Computed values

1. Cr2AlC(0001) [P6_3/mmc]/PbSe(111) [Fm-3m] interface: r2SCAN+rVV10 (remark: this method failed a lab check: work of separation) work of separation W_sep 2.52 J/m^2
2. β-Ga2O3(-201) covered by VPt: r2SCAN meta-GGA interface energy per unit area 1.03 J/m^2